amorphous Ga-Zn-O with Ga:Zn = 5:1, Ga atom (bonded to 4 O; 2.73 Å from the defect) at an O vacancy (charge +2; the missing O was bonded to 3 Ga; nearest metals Ga at 2.6 Å, Ga at 2.7 Å, Ga at 2.8 Å, Ga at 3.0 Å and Ga at 3.4 Å) by DFT-r2SCAN (remark: such values missed their lab check; a learned potential made the glass) => ⁷¹Ga quadrupole coupling constant (C_Q) -19.4 MHz, EFG asymmetry parameter η 0.63